Hg2Sb3Br (#15)
functional: r2SCAN+rVV10
density: 7.48 g/cm3
formation energy with respect to competing phases: 2 meV/atom
cohesive energy per atom: 2.06 eV atom⁻¹